Simulation summary

## Si2ON2 in Cmc21, As on Si's site
G0W0@r2SCAN + r2SCAN relaxation energies results
remark: an unsure finite-size correction; the host's gap may be too narrow; not converged with the cell's size; not checked against measurements
transition level ε(-/3-) measured from the VBM: 6.28 eV

## an O vacancy with added H near the interface of amorphous Al2O3 on amorphous InGaZn4O7, 2.2 Å into the amorphous InGaZn4O7 from interface 1
HISS results
remark: one site in one model; the glass itself may hold the carrier; the passivant doesn't stay bonded at the defect; includes a wider rearrangement of the stack; its depth differs with its charge; the same calculation in HSE06 missed its lab check
Fermi level above the amorphous InGaZn₄O₇ VBM at which charge states +3 and +1 have equal formation energy: 2.41 eV

## the gas-phase dissociative electron attachment e⁻ + HfCl3(OPh) → HfCl2(OPh) + Cl⁻
ωB97M-V//ωB97X-D3(BJ) results
remark: not checked against measurements
0 K thermochemical threshold energy: 1.71 eV

## beta-silicon nitride in #176, nitrogen vacancy adjacent to substitutional carbon on the silicon site (V_{N}–C_{Si}), most stable configuration of each charge state
DFT-HSE06 results
remark: the supercell may bias an open shell's anisotropy; not checked against measurements
minimum principal component of the elastic dipole tensor for q = 0 (positive = expansive): -24.8 eV
intermediate eigenvalue of the elastic dipole tensor in charge state 0 (positive for lattice expansion): -22.9 eV
elastic dipole tensor, max. principal value (q = 0, > 0 for expansion): -1.7 eV